Computed values

TiSnSe₄ [P2/m], 2D form, 1-layer slab | LDA (remark: doubtful: it includes the strain energy of another functional's geometry) | formation energy per atom -0.64 eV/atom
D019 WIr₃ | PBEsol | formation energy per atom -0.36 eV/atom